MgSrSi2 in Pnma, no. 62 was studied in r²SCAN, where its DOS at EF equals 0.13 per eV per atom.
Al6NiY in P4/mmm, no. 123 was studied in r²SCAN, where its DOS at EF equals 0.18 per eV per atom.
Within r²SCAN, AuAg4Pd5 in P4/mmm, no. 123 is found to have a DOS at EF of 0.39 per eV per atom.
Within r²SCAN, GaIn2Ca8 in C2/m, no. 12 is found to have a DOS at EF of 0.27 per eV per atom.